Simulation summary

At the GGA-PBEsol level, a (010) slab of monoclinic Sr5N2S2 (space group C2/m) (t_film = 9.7 Å) shows an average nearest-neighbor distance of 2.586 angstrom, a slab thickness between the outermost nuclei of 7.435 angstrom and a separation of the closest pair of atoms of 2.449 angstrom.
According to r²SCAN, a (010) slab of monoclinic Y4AlCl5 (space group C2/m) (t_film = 5.6 Å) has an average nearest-neighbor distance of 2.737 angstrom, a slab thickness between the outermost nuclei of 4.171 angstrom and a separation of the closest pair of atoms of 2.661 angstrom.
At the r²SCAN level, a (110) slab of tetragonal TiTaNiAu (space group P4mm) (t_film = 6.7 Å) shows an average nearest-neighbor distance of 2.564 angstrom, a slab thickness between the outermost nuclei of 4.684 angstrom and a separation of the closest pair of atoms of 2.431 angstrom.
According to r²SCAN, a (100) slab of tetragonal LaRhSiN (space group P4/nmm) (t_film = 7.9 Å) has an average nearest-neighbor distance of 2.068 angstrom, a slab thickness between the outermost nuclei of 6.163 angstrom and a separation of the closest pair of atoms of 1.767 angstrom.
According to GGA-PBEsol, a (100) slab of tetragonal CaFeSn3 (space group I4mm) (t_film = 9.4 Å) has an average nearest-neighbor distance of 2.634 angstrom, a slab thickness between the outermost nuclei of 7.645 angstrom and a separation of the closest pair of atoms of 2.448 angstrom.
At the r²SCAN level, a (10-10) slab of hexagonal BaMo3Se3 (space group P63/m) (t_film = 7.7 Å) shows an average nearest-neighbor distance of 2.722 angstrom, a slab thickness between the outermost nuclei of 5.683 angstrom and a separation of the closest pair of atoms of 2.632 angstrom.
According to r²SCAN, a (110) slab of monoclinic BaAuO2 (space group C2/m) (t_film = 8.8 Å) has an average nearest-neighbor distance of 2.157 angstrom, a slab thickness between the outermost nuclei of 7.832 angstrom and a separation of the closest pair of atoms of 1.931 angstrom.
According to HSE, a (100) slab of monoclinic In6P5As (space group C2) (t_film = 6.3 Å) has an average nearest-neighbor distance of 2.539 angstrom, a slab thickness between the outermost nuclei of 4.616 angstrom and a separation of the closest pair of atoms of 2.516 angstrom.